r2SCAN + Landauer transport run on N at the Σ5 (001) twist grain boundary in fcc Cu, interstitial, 3.13 solute atoms per nm² (remark: this method missed its lab check on pure metals' clean boundaries; may not be converged) finished: specific resistance added to the clean boundary's = 0.449 fΩ m², specific resistance = 0.607 fΩ m², mean electron reflection probability = 40.2 %, Landauer conductance per area = 0.6617 ×10¹⁵ S/m²
LAK + Landauer transport run on Cl substituting for Al at the Σ3 (111)[1-10] symmetric tilt grain boundary in CsCl-type NiAl, 7.04 solute atoms per nm² (remark: the same calculation in r2SCAN missed its lab check on pure metals' clean boundaries; the solute changed the boundary's structure; the solute may have parted the grains; may not be converged) finished: specific resistance added to the clean boundary's = 5.89 fΩ m², specific resistance = 6.61 fΩ m², mean electron reflection probability = 87.7 %, Landauer conductance per area = 0.1327 ×10¹⁵ S/m²
PBEsol + Landauer transport run on Mo at the Σ5 (210)[001] symmetric tilt grain boundary in fcc Ir, substituting for Ir, 1.21 solute atoms per nm² (remark: the same calculation in r2SCAN missed its lab check on pure metals' clean boundaries; may not be converged) finished: specific resistance added to the clean boundary's = 0.067 fΩ m², specific resistance = 0.514 fΩ m², mean electron reflection probability = 51.5 %, Landauer conductance per area = 1.002 ×10¹⁵ S/m²
PBEsol + Landauer transport run on Σ3 (112) symmetric tilt grain boundary about the [11̄0] axis in CsCl-type RuAl, with Cu substituting for Ru, number of solute atoms per unit GB area = 1.15 nm⁻² (remark: the same calculation in r2SCAN missed its lab check on pure metals' clean boundaries; may not be converged) finished: specific resistance added to the clean boundary's = 0.127 fΩ m², specific resistance = 0.749 fΩ m², mean electron reflection probability = 50.6 %, Landauer conductance per area = 0.6750 ×10¹⁵ S/m²
r2SCAN + Landauer transport run on solute Ti at the Σ11 (113) [11̄0] symmetric tilt boundary of a bcc Mo bicrystal, on Mo sites, solute coverage 3.04 atoms/nm² (remark: this method missed its lab check on pure metals' clean boundaries; may not be converged) finished: specific resistance added to the clean boundary's = -0.041 fΩ m², specific resistance = 0.817 fΩ m², mean electron reflection probability = 49.9 %, Landauer conductance per area = 0.6112 ×10¹⁵ S/m²
PBEsol + Landauer transport run on C solute at the (112̄1)[11̄00] STGB in hcp Ru, at interstitial sites, 2.39 atoms nm⁻² of solute (remark: the same calculation in r2SCAN missed its lab check on pure metals' clean boundaries) finished: specific resistance added to the clean boundary's = 0.145 fΩ m², specific resistance = 0.543 fΩ m², mean electron reflection probability = 45.9 %, Landauer conductance per area = 0.8446 ×10¹⁵ S/m²
r2SCAN + Landauer transport run on Cu at the Σ5 (210)[001] symmetric tilt grain boundary in fcc Al, interstitial, 5.61 solute atoms per nm² (remark: this method missed its lab check on pure metals' clean boundaries; may not be converged) finished: specific resistance added to the clean boundary's = -0.023 fΩ m², specific resistance = 0.414 fΩ m², mean electron reflection probability = 36.9 %, Landauer conductance per area = 0.8912 ×10¹⁵ S/m²
LAK + Landauer transport run on interstitial O at the asymmetric 31° grain boundary (-5 -3 4)/(-3 2 1) in θ-CuAl2, site ranked 2 of 88 from the most stable by a learned potential, 0.91 solute atoms per nm² (remark: the same calculation in r2SCAN missed its lab check on pure metals' clean boundaries) finished: specific resistance added to the clean boundary's = 0.061 fΩ m², specific resistance = 1.10 fΩ m², mean electron reflection probability (incident from the (-5 -3 4) grain) = 51.2 %, mean electron reflection probability (incident from the (-3 2 1) grain) = 49.7 %, Landauer conductance per area = 0.4604 ×10¹⁵ S/m²
PBEsol + Landauer transport run on interstitial O at the Σ11 (113)[1-10] symmetric tilt grain boundary in fluorite CoSi2, number of solute atoms per unit GB area = 2.13 nm⁻² (remark: the same calculation in r2SCAN missed its lab check on pure metals' clean boundaries; may not be converged) finished: specific resistance added to the clean boundary's = 0.38 fΩ m², specific resistance = 2.26 fΩ m², mean electron reflection probability = 64.6 %, Landauer conductance per area = 0.2864 ×10¹⁵ S/m²
LAK + Landauer transport run on Mg substituted for Ti at the (011) twin boundary in TiSi₂ (C54 structure), coverage of 3.53 solute atoms per nm², with c the longest axis and a the shortest (remark: the same calculation in r2SCAN missed its lab check on pure metals' clean boundaries; may not be converged) finished: specific resistance added to the clean boundary's = 1.39 fΩ m², specific resistance = 2.21 fΩ m², mean electron reflection probability = 57.6 %, Landauer conductance per area = 0.2609 ×10¹⁵ S/m²
LAK + Landauer transport run on asymmetric coincidence-site-lattice GB in bcc W, Σ = 75, 52.2°, (3 4̄ 0)/(2 1̄1 10), with O interstitial, site 2 of 117, sorted from most to least stable with an ML potential, 0.66 solute atoms nm⁻² (remark: the same calculation in r2SCAN missed its lab check on pure metals' clean boundaries) finished: specific resistance added to the clean boundary's = -0.046 fΩ m², specific resistance = 1.96 fΩ m², mean electron reflection probability (incident from the (3 -4 0) grain) = 58.2 %, mean electron reflection probability (incident from the (2 -11 10) grain) = 58.0 %, Landauer conductance per area = 0.2967 ×10¹⁵ S/m²
LAK + Landauer transport run on Cu substituting for Si at the (110) twin boundary in MnP-type NiSi, 1.47 solute atoms per nm² (remark: the same calculation in r2SCAN missed its lab check on pure metals' clean boundaries; may not be converged) finished: specific resistance added to the clean boundary's = 0.090 fΩ m², specific resistance = 1.27 fΩ m², mean electron reflection probability = 43.3 %, Landauer conductance per area = 0.3399 ×10¹⁵ S/m²
PBEsol + Landauer transport run on Al at the Σ11 (113)[11̄0] symmetric tilt grain boundary in fcc Rh, on Rh sites, solute coverage 2.78 atoms/nm² (remark: the same calculation in r2SCAN missed its lab check on pure metals' clean boundaries; may not be converged) finished: specific resistance added to the clean boundary's = 0.137 fΩ m², specific resistance = 0.338 fΩ m², mean electron reflection probability = 44.2 %, Landauer conductance per area = 1.307 ×10¹⁵ S/m²